Crystal & Space group & System & Functional & Result \\
\hline
ZnHgSe2 & No. 156 & - & MACE-MPA-0 (machine-learned potential) & elastic constant C44 14.19 GPa; Poisson's ratio (Hill average) 0.343; longitudinal speed of sound in a polycrystal 3.242 km/s; transverse speed of sound in a polycrystal 1.586 km/s; elastic Debye temperature 176.5 K \\
Pd2TeSeS2 & No. 4 & 4 GPa & GGA-PBE & density of states within about 0.4 eV of the Fermi level 0.550 states/eV per atom \\